r2SCAN+U predicts that AgVO5As (C2/c) has a distance to the next valence band of its spin of 0.00 eV.

r²SCAN predicts that CaAuIn6 (P4/mmm) has a volume of 26.3 Å³/atom.

r2SCAN+rVV10 predicts that Cs2Te (Pnma) has a mean Bader charge (Cs) of 0.72 e and a mean Bader charge (Te) of -1.45 e.

r²SCAN predicts that OsSrTeO6 (P312) has a formation energy of -1.66 eV/atom.